1. Al₂InBN₄ (P4̄2m, No. 111), [001] axis strained uniaxially by +1%: PET-MAD-S 1.6 (machine-learned potential) energy relative to the unstrained cell 0.712 meV/atom, uniaxial stress, positive in tension 2.262 GPa
2. AlIn₂N₃ (P3̄m1, No. 164), [0001] axis strained uniaxially by +1.2%: PET-MAD-S 1.6 (machine-learned potential) energy relative to the unstrained cell 2.061 meV/atom, uniaxial stress, positive in tension 4.960 GPa
3. cuprite red copper oxide, biaxially strained by -0.5% in the (001) plane: PET-OMAD-S+D3(BJ) (machine-learned potential) energy relative to the unstrained cell -0.031 meV/atom, mean in-plane stress, positive in tension 0.080 GPa
4. rhombohedral KNbO3 (R3m), -2.25% biaxial strain in the (0001) plane: DFT (PBEsol) energy relative to the unstrained cell 13.09 meV/atom, mean in-plane stress, positive in tension -7.221 GPa
5. strontium nitride hydride (R3̄m, No. 166), [112̄0] axis strained uniaxially by +1.2%: vdW-DF-cx energy relative to the unstrained cell 0.865 meV/atom, uniaxial stress, positive in tension 1.177 GPa
6. hexagonal trisodium phosphide, biaxially strained by -1% in the (0001) plane: PBEsol+D3(BJ) energy relative to the unstrained cell 1.189 meV/atom, mean in-plane stress, positive in tension -0.895 GPa
7. zincblende boron monoarsenide, biaxially strained by +2.4% in the (110) plane: GFN1-xTB (tight binding) energy relative to the unstrained cell 17.11 meV/atom, mean in-plane stress, positive in tension 8.379 GPa
8. SiGe (P-3m1), +3% biaxial strain in the (0001) plane, other dimensions held: GFN1-xTB (tight binding) energy relative to the unstrained cell 21.89 meV/atom, mean in-plane stress, positive in tension 4.599 GPa
9. tetragonal hafnium(II) hydride, biaxially strained by -1.6% in the (001) plane: PET-MAD-S 1.6 (machine-learned potential) (remark: doubtful: it relaxed to a cell whose proportions differ from the given one's by over 8%) energy relative to the unstrained cell 0.528 meV/atom, mean in-plane stress, positive in tension -0.154 GPa
10. dipotassium tetrabromopalladate (P4/mmm, No. 123), [001] axis strained uniaxially by +1%: DFT (PBEsol) energy relative to the unstrained cell 0.148 meV/atom, uniaxial stress, positive in tension 0.176 GPa
11. hexagonal close-packed elemental magnesium, biaxially strained by +4.5% in the (101̄0) plane: PET-OMAD-S (machine-learned potential) energy relative to the unstrained cell 17.74 meV/atom, mean in-plane stress, positive in tension 2.574 GPa
12. ordered Mg₀.₅Zn₀.₅O (P4̄m2, No. 115), +1.6% equibiaxial strain in (100), other strain components zero: PET-OMat-S+D3(BJ) (machine-learned potential) energy relative to the unstrained cell 5.453 meV/atom, mean in-plane stress, positive in tension 4.392 GPa